Simulation summary

Formula; System; Functional; Remark; Length of the shortest carbon–oxygen bond [angstrom]; Longest C-O bond distance [angstrom]; d_C-C [angstrom]; Height h above the top non-H atom of the adsorbate-free slab [angstrom]
clean m-HfO2(-111); "C atom (in C3H5O2; bonded to 2 O and C) of reacted EtCOOH (split into C3H5O2 (on Hf) and H (on O)), θ = 0.76 nm⁻²"; r2SCAN+rVV10; other products may be lower; 1.26; 1.28; 1.50; 1.3